Calculated properties

[HSE06-D3(BJ)//r2SCAN+rVV10 with a ωB97M-V cluster correction] H-covered Si(111) with one adatom bound to each topmost Si, etch step (*Si)3Si• + ClF3(g) → (*Si)3SiF + ClF2(g) (the dangling bond taking F from ClF3), 1.15 nm² slab model (remark: not checked against measurements; a structure isn't fully relaxed; other bonds change too): energy of reaction for infinitely separated reactants and products = -3.77 eV
[rev-vdW-DF2] SiH2Cl2* → SiH2Cl* + Cl* on the Si-terminated CoSi2(111) surface with 3.6 CO/nm² preadsorbed, lateral cell area: 1.12 nm² (remark: not checked against measurements): Δ_rE for separately adsorbed species = -0.34 eV
[ωB97M-V//r2SCAN+rVV10] bare ZrO2(-111) slab of the monoclinic polymorph, reaction SiCl3* → SiCl2* + Cl* (further dissociation; following Si2Cl6 → SiCl3* + SiCl3*; the grafted Si is bonded to one O of the surface; SiCl3 = trichlorosilyl), lateral cell area of 1.33 nm² (remark: not checked against measurements): energy change of the reaction = -0.22 eV, reaction energy into the product at the optimal site identified = -0.45 eV
[r2SCAN+rVV10//rev-vdW-DF2] reaction Rh(EtCp)(chd)* → Rh(cyclo[C(CHCH3)CHCHCHCH])(chd)* + H* on Rh(100), chd: 1,3-cyclohexadiene (remark: this method puts whole depositions too far uphill; a bond is so stretched that an adsorbate may be little more than its pieces; an adsorbate's ring lies on the surface, and has nearly left its metal): Δ_rE for separately adsorbed species = -3.58 eV